Al substituting for Si at the Sc$_3$Si$_5$(11-20)/Si(001) interface, 1.12×10¹⁴ per cm² / r2SCAN (remark: a nearly equal site gives another shift; an idealized interface; this method failed its lab check) / dopant-induced shift of the electron Schottky barrier: 0.13 eV
Bi in place of Si at the interface of NiSi(100) on Si(111), 0.65×10¹⁴ per cm² / r2SCAN (remark: an idealized interface; this method failed its lab check) / dopant-induced shift of the electron Schottky barrier: -0.01 eV
substitutional B on the Si site at the C54-TiSi$_2$(111)/Si(001) interface, 1.12×10¹⁴ per cm² / r2SCAN (remark: another sort of site lies lower; a lone dopant may differ; an idealized interface; this method failed its lab check) / dopant-induced shift of the electron Schottky barrier: 0.08 eV
substitutional Mg on the Ga site at the NiAl(001)/GaAs(001) interface, 1.56×10¹⁴ per cm² / r2SCAN (remark: a lone dopant may differ; an idealized interface; this method failed its lab check on Si and Ge) / dopant-induced shift of the electron Schottky barrier: 0.09 eV
Sb substituting for Si at the Er$_3$Si$_5$(11-21)/Si(001) interface, 1.69×10¹⁴ per cm² / HSE06 (remark: a nearly equal site gives another shift; a coarse k-mesh; a lone dopant may differ; an idealized interface; the same calculation in r2SCAN failed its lab check) / dopant-induced shift of the electron Schottky barrier: -0.44 eV
Mg impurity on the Ga site at the Pt(001)/GaAs(001) interface, 0.78×10¹⁴ per cm² / r2SCAN (remark: the Fermi level reaches a band edge; an idealized interface; this method failed its lab check on Si and Ge) / dopant-induced shift of the electron Schottky barrier: 0.21 eV
S substituting for Si at the Ti$_5$Si$_3$(10-11)/Si(001) interface, 1.69×10¹⁴ per cm² / r2SCAN (remark: another sort of site lies lower; a lone dopant may differ; an idealized interface; this method failed its lab check) / dopant-induced shift of the electron Schottky barrier: -0.01 eV
O as an interstitial at the interface of NiGe(010) on Ge(001), 1.55×10¹⁴ per cm² / HSE06 (remark: another sort of site lies lower; a coarse k-mesh; an idealized interface; the same calculation in r2SCAN failed its lab check) / dopant-induced shift of the electron Schottky barrier: -0.05 eV
NiSi$_{0.5}$Ge$_{0.5}$(010)/Si$_{0.5}$Ge$_{0.5}$(001), H interstitial at the interface, 1.62×10¹⁴ per cm² / r2SCAN (remark: another sort of site lies lower; a nearly equal site gives another shift; the Fermi level reaches a band edge; an idealized interface; this method failed its lab check) / dopant-induced shift of the electron Schottky barrier: 0.03 eV
B substituting for Si at the TiSi(111)/Si(001) interface, 1.12×10¹⁴ per cm² / r2SCAN (remark: an idealized interface; this method failed its lab check) / dopant-induced shift of the electron Schottky barrier: 0.04 eV
substitutional Y on the Ti site at the Ti(0001)/4H-SiC(0001) interface, 0.76×10¹⁴ per cm² / r2SCAN (remark: an idealized interface; this method failed its lab check on Si and Ge) / dopant-induced shift of the electron Schottky barrier: 0.01 eV
Sn substituting for Ge at the TiGe$_2$(010)/Ge(001) interface, 1.24×10¹⁴ per cm² / r2SCAN (remark: the Fermi level reaches a band edge; an idealized interface; this method failed its lab check) / dopant-induced shift of the electron Schottky barrier: 0.02 eV
B_(Ge,Si) at the C49-TiSi$_2$(010)/Si$_{0.5}$Ge$_{0.5}$(001) interface, 0.81×10¹⁴ per cm² / r2SCAN (remark: another sort of site lies lower; the Fermi level reaches a band edge; an idealized interface; this method failed its lab check) / dopant-induced shift of the electron Schottky barrier: 0.24 eV
substitutional Sb on the Si site at the C54-TiSi$_2$(311)/Si(111) interface, 1.3×10¹⁴ per cm² / r2SCAN (remark: an idealized interface; this method failed its lab check) / dopant-induced shift of the electron Schottky barrier: -0.12 eV
substitutional Ga on the Si site at the CoSi$_2$(001)/Si(001) interface, sevenfold structure, 1.69×10¹⁴ per cm² / r2SCAN (remark: another sort of site lies lower; a nearly equal site gives another shift; an idealized interface; this method failed its lab check) / dopant-induced shift of the electron Schottky barrier: 0.16 eV
substitutional B on the Si site at the CoSi$_2$(001)/Si(001) interface, sevenfold structure, 0.84×10¹⁴ per cm² / r2SCAN (remark: another sort of site lies lower; an idealized interface; this method failed its lab check) / dopant-induced shift of the electron Schottky barrier: 0.12 eV
H as an interstitial at the interface of Ti(0001) on 4H-SiC(0001), 3.05×10¹⁴ per cm² / r2SCAN (remark: an idealized interface; this method failed its lab check on Si and Ge) / dopant-induced shift of the electron Schottky barrier: -0.04 eV
P substituting for Si at the Ti(0001)/4H-SiC(0001) interface, 3.05×10¹⁴ per cm² / r2SCAN (remark: a lone dopant may differ; an idealized interface; this method failed its lab check on Si and Ge) / dopant-induced shift of the electron Schottky barrier: -0.34 eV
C in place of P at the interface of TiN(001) on InP(001), 1.43×10¹⁴ per cm² / r2SCAN (remark: the Fermi level reaches a band edge; an idealized interface; this method failed its lab check on Si and Ge) / dopant-induced shift of the electron Schottky barrier: 0.89 eV
ZrB$_2$(0001)/GaN(0001) interface with interstitial H, 2.85×10¹⁴ per cm² / r2SCAN (remark: a lone dopant may differ; an idealized interface; this method failed its lab check on Si and Ge) / dopant-induced shift of the electron Schottky barrier: -0.26 eV
substitutional As on the Si site at the C54-TiSi$_2$(010)/Si(001) interface, 1.35×10¹⁴ per cm² / HSE06 (remark: an idealized interface; the same calculation in r2SCAN failed its lab check) / dopant-induced shift of the electron Schottky barrier: 0.00 eV
substitutional Bi on the Si site at the C54-TiSi$_2$(010)/Si(001) interface, 0.67×10¹⁴ per cm² / r2SCAN (remark: an idealized interface; this method failed its lab check) / dopant-induced shift of the electron Schottky barrier: -0.03 eV
Si substituting for Ga or In at the TiN(001)/In$_{0.5}$Ga$_{0.5}$As(001) interface, 1.44×10¹⁴ per cm² / r2SCAN (remark: a nearly equal site gives another shift; the Fermi level reaches a band edge; an idealized interface; this method failed its lab check on Si and Ge) / dopant-induced shift of the electron Schottky barrier: -0.01 eV
Sn substituting for Si at the MoSi$_2$(001)/Si(110) interface, 0.8×10¹⁴ per cm² / r2SCAN (remark: an idealized interface; this method failed its lab check) / dopant-induced shift of the electron Schottky barrier: -0.03 eV
Al replacing Si at the interface between C49-TiSi$_2$(021) and Si(110), 0.6×10¹⁴ per cm² / r2SCAN (remark: an idealized interface; this method failed its lab check) / dopant-induced shift of the electron Schottky barrier: 0.05 eV
Al substituting for Si at the NiSi(212)/Si(001) interface, 0.56×10¹⁴ per cm² / r2SCAN (remark: a nearly equal site gives another shift; an idealized interface; this method failed its lab check) / dopant-induced shift of the electron Schottky barrier: 0.02 eV
lanthanum replacing titanium at the interface of C54 TiSi$_2$(010) on Si(001), 1.35×10¹⁴ per cm² / r2SCAN (remark: a lone dopant may differ; an idealized interface; this method failed its lab check) / dopant-induced shift of the electron Schottky barrier: -0.04 eV
chlorine interstitial at the HfSi$_2$(010)/Si(001) interface, 1.69×10¹⁴ per cm² / HSE06 (remark: another sort of site lies lower; a lone dopant may differ; an idealized interface; the same calculation in r2SCAN failed its lab check) / dopant-induced shift of the electron Schottky barrier: 0.14 eV
substitutional N on the Si site at the CoSi$_2$(001)/Si(001) interface, sevenfold structure, 0.84×10¹⁴ per cm² / r2SCAN (remark: another sort of site lies lower; an idealized interface; this method failed its lab check) / dopant-induced shift of the electron Schottky barrier: -0.02 eV
substitutional Ga on the In site at the TiN(001)/InP(001) interface, 1.43×10¹⁴ per cm² / r2SCAN (remark: the Fermi level reaches a band edge; an idealized interface; this method failed its lab check on Si and Ge) / dopant-induced shift of the electron Schottky barrier: 0.02 eV
substitutional As on the Si site at the TiN(111)/4H-SiC(0001) interface, 3.05×10¹⁴ per cm² / HSE06 (remark: carriers limit the shift; a lone dopant may differ; an idealized interface; the same calculation in r2SCAN failed its lab check on Si and Ge) / dopant-induced shift of the electron Schottky barrier: -1.40 eV
aluminum replacing silicon at the interface between Pt$_2$Si(001) and Si(001), 1.69×10¹⁴ per cm² / HSE06 (remark: an idealized interface; the same calculation in r2SCAN failed its lab check) / dopant-induced shift of the electron Schottky barrier: 0.24 eV